Within GGA-PBEsol, triclinic Cl₃Cu₂HgI (P1) is found to have a shear modulus (VRH average) of 7.61 GPa, an E_Hill of 20.42 GPa, a maximum zone-centre phonon frequency ω_max of the modelled cell of 247.9 cm^-1, a Hill-averaged Poisson ratio of 0.342, a polycrystalline longitudinal sound velocity of 2.476 km/s and a vt (polycrystal) of 1.212 km/s.